{"compound": "monoclinic Zr2Ti2Co", "space_group": "C2/m, No. 12", "method": "r²SCAN", "unscreened plasma energy of free electrons [eV]": 2.66, "least unscreened plasma energy over polarisations [eV]": 1.82, "lowest plasmon [eV]": 16.39, "plasmonic quality −ε1/ε2 at 633 nm": 0.09, "sunlight absorbed by an opaque piece [%]": 39, "daylight through a 10 nm film [%]": 19}